Simulation summary

| crystal | symmetry | case | method | remark | result |
|---|---|---|---|---|---|
| AlCuMg₂Se₄ | I4̄2m | - | PET-OMat-S (machine-learned potential) | - | enthalpy of formation -0.93 eV atom⁻¹ |
| Al₅As₃Se₃ | Pmm2 | pressurized to 2 GPa | r2SCAN meta-GGA | - | volume 23.2 Å3/atom |
| Ga₄AlNP₄ | P1 | (001) in-plane biaxial strain of -1.6% | AK13 | - | directionally averaged hole effective mass (harmonic mean) 0.449 m0 |
| Au₇PdCu | P3̄1m | - | DFT (PBEsol) | doubtful | energy difference ΔE with respect to the P312 ordered configuration 7.094 meV/atom |
| SnTiAgS₄ | Imma | uniaxially strained by +1% along [001] | r2SCAN meta-GGA | - | unit cell dimension a 7.241 Å; b-axis length 7.603 Å; lattice parameter c 10.86 Å; calculated density 4.472 g cm⁻³; nearest-neighbor distance averaged over all atoms 2.486 Å; minimum distance from Ag to its nearest neighbors 2.492 Å |
| Y₃Ga₂N₅ | C2/m | - | HSE06 hybrid DFT | - | volume 13.0 Å3/atom |
| CaSr₂BaTe₄ | P2/m | - | WC | - | volume 36.2 Å3/atom |
| Mg₂BeSe₂Te | P3m1 | - | MACE-MPA-0 (machine-learned potential) | - | lowest q = 0 optical phonon frequency ν_opt (minus sign if imaginary) 47.16 cm^-1 |
| LuV2 | P6/mmm | - | r2SCAN meta-GGA | - | electronic DOS in a window of about ±0.2 eV centered on the Fermi energy 0.925 states/eV per atom; mean Fermi velocity ⟨vF⟩ 3.016 10⁵ m/s |
| NaK₂GeOF₅ | I4mm | - | SevenNet-l3i5 (machine-learned potential) | - | bulk modulus B0 37 GPa |
| PdMg₂Sr | Cmcm | - | MACE-MPA-0 (machine-learned potential) | - | volume 25.7 Å3/atom |
| HfTiO4 | Cmmm | - | r2SCAN meta-GGA | - | Hill-averaged shear modulus GH 115.8 GPa; Young's modulus (Voigt–Reuss–Hill average) 298.6 GPa; Poisson's ratio from the Hill-averaged bulk and shear moduli 0.289; longitudinal wave velocity of the polycrystalline aggregate 7.449 km/s; transverse acoustic velocity vT in polycrystalline form 4.057 km/s |